Computed values

MgZn3O4 (Pm-3m), neutral Mg-on-Zn antisite, 32-atom cell | DFT (PBE) | mean outward displacement of first-shell atoms from the defect site: -0.024 Å | maximum host-atom displacement: 0.026 Å
Si₄N₄SO (No. 8), V_{N}⁰ (site 1 of 2), 30 atoms per supercell | DFT (PBE) | mean outward displacement of first-shell atoms from the defect site: -0.076 Å | maximum host-atom displacement: 0.318 Å
TiMoN₂ (No. 156), V_{Mo}⁰ (site 1 of 2), 32 atoms per supercell | DFT (PBEsol) | mean outward displacement of first-shell atoms from the defect site: 0.080 Å | maximum host-atom displacement: 0.254 Å
WMo₃Te₈ (No. 187), Mo_{Te}⁰ (site 4 of 4), 36 atoms per supercell | rVV10 | mean outward displacement of first-shell atoms from the defect site: -0.150 Å | maximum host-atom displacement: 0.150 Å
CdGa₄As₄Se (No. 8), Ga_{As}⁰ (site 3 of 4), 30 atoms per supercell | DFT (PBE) | mean outward displacement of first-shell atoms from the defect site: -0.018 Å | maximum host-atom displacement: 0.062 Å
SnSi₃Ge₄ (No. 156), V_{Si}⁰ (next to 4 Si), 32 atoms per supercell | DFT (PBE) | mean outward displacement of first-shell atoms from the defect site: -0.566 Å | maximum host-atom displacement: 1.972 Å
In₂Al₂P₃As (No. 1), V_{As}⁰, +0.5% biaxial epitaxial strain on (001) (ordered-phase indexing), 32-atom simulation cell | DFT (PBEsol) | mean outward displacement of first-shell atoms from the defect site: -0.219 Å | maximum host-atom displacement: 0.675 Å
In₃TeSeS (No. 8), S_{Se}⁰ (site 2 of 2), 36 atoms per supercell | PBE+D3(BJ) | mean outward displacement of first-shell atoms from the defect site: -0.034 Å | maximum host-atom displacement: 0.043 Å
Ag₃Co₃Sn₂ (No. 166), V_{Sn}⁰, 32 atoms per supercell | DFT (PBE) | mean outward displacement of first-shell atoms from the defect site: -0.029 Å | maximum host-atom displacement: 0.500 Å
Sc₂GaAlO₆ (No. 146), V_{O}⁰ (site 1 of 2), 40 atoms per supercell | DFT-LDA | mean outward displacement of first-shell atoms from the defect site: -0.069 Å | maximum host-atom displacement: 0.533 Å
CdI2-type FeI₂, V_{I}⁰, 24 atoms per supercell | rev-vdW-DF2 | mean outward displacement of first-shell atoms from the defect site: 0.713 Å | maximum host-atom displacement: 0.892 Å
Ta₂WMoS₈ (No. 25), Mo_{Ta}⁰ (site 1 of 2), 24 atoms per supercell | PBE+D3(BJ) | mean outward displacement of first-shell atoms from the defect site: -0.029 Å | maximum host-atom displacement: 0.031 Å
Na2Zn2O3 (P21/c), neutral O vacancy (3-fold site), 28-atom cell | r2SCAN meta-GGA | mean outward displacement of first-shell atoms from the defect site: -0.289 Å | maximum host-atom displacement: 0.376 Å
YSc₄N₅ (No. 139), V_{N}⁰ (next to 5 Sc and 1 Y), 50 atoms per supercell | r2SCAN meta-GGA | mean outward displacement of first-shell atoms from the defect site: 0.093 Å | maximum host-atom displacement: 0.109 Å
L21 Ni₂ZnGe, Ni_{Zn}⁰, 32 atoms per supercell | r2SCAN meta-GGA | mean outward displacement of first-shell atoms from the defect site: 0.011 Å | maximum host-atom displacement: 0.053 Å
MgCd5S3Se3 (P3m1), neutral Se-on-Cd antisite (site 4 of 5), 36-atom cell | DFT (PBE) | mean outward displacement of first-shell atoms from the defect site: 0.026 Å | maximum host-atom displacement: 0.226 Å